Calculated properties

N_O in low-density a-InGaZnO4 (5.24 g/cm³), O site originally coordinated by two Ga at 1.86 and 1.90 Å and two Zn at 2.03 and 2.27 Å
functional: HSE06 (relaxed in HSE06)
remark: a learned potential made the glass; not checked against measurements, and a related check on crystals missed; one site in one model; includes a lasting rearrangement of the glass
donor ionization energy (1+/0): 1.58 eV
trap level E_t − E_v (1+/1-): 1.01 eV
trap level E_t − E_v (1+/0): 0.91 eV